Calculated properties

## M'-lutetium tantalate
r²SCAN results
C46: -9.3 GPa

## mercury cadmium selenide HgCd$_{2}$Se$_{3}$ in Cc
r2SCAN+rVV10 results
C44: 11.9 GPa
C55: 11.9 GPa
C66: 16.5 GPa
C15: 6.3 GPa
C25: -6.4 GPa
C35: -0.1 GPa